First-principles data

Task: estimate the optB88-vdW//rev-vdW-DF2 result for the surface reaction Al(C$_{2}$H$_{5}$)$_{3}$Br* → Al(C$_{2}$H$_{5}$)$_{3}$* + Br* on the Al-terminated γ-TiAl(110) surface (remark: the same calculation in rev-vdW-DF2 missed its lab check).
Answer: intrinsic activation energy of the surface step, from the adsorbed reactant 0.43 eV

Task: estimate the r²SCAN+rVV10 result for the reaction [C2H2O2]H* + RuO4 → [C2H2O2]ORuO2(OH)* at a full inhibitor layer of acetic acid (bound by AcOH + OH* → C2H3O2* + H2O; 3.4 per nm²), less one molecule per cell, on a-SiO$_{2}$ with a surface OH coverage of 4.1 per nm² (1.45 nm² supercell) (remark: one patch of a glass that a learned potential made; the slab has a lower form).
Answer: reacting H-O distance at the transition state 1.07 Å, reacting C-O distance at the transition state 2.42 Å and reacting C-H distance at the transition state 1.61 Å

Q: What does LAK on r²SCAN geometries give for an O atom (bonded to 2 In and 2 Zn; 3.41 Å from the defect) at interstitial H (charge +1; as a hydroxyl; nearest metals Zn at 2.5 Å, In at 2.5 Å, In at 2.7 Å, In at 2.7 Å and In at 2.8 Å) in amorphous In-Zn oxide (In:Zn = 1:2) (remark: such values missed their lab check; a learned potential made the glass)?
A: The ¹⁷O quadrupole coupling constant (C_Q) is -1.88 MHz.

Task: estimate the DFT (r2SCAN) result for titanium disilicide (space group Fddd, #70) (C54 structure, axes b < a < c, in compression along [010], other stresses relaxed) (remark: past the first instability in r2SCAN).
Answer: smallest silicon–silicon separation at maximum stress between atoms that were neighbours at zero strain 2.48 Å, max. Si-Si interatomic distance at max. stress (zero-strain neighbor list) 2.89 Å, shortest interatomic distance d(Ti–Si) at the highest stress for pairs that were neighbours before straining 2.49 Å and length of the longest original Ti–Si bond at the stress maximum 2.87 Å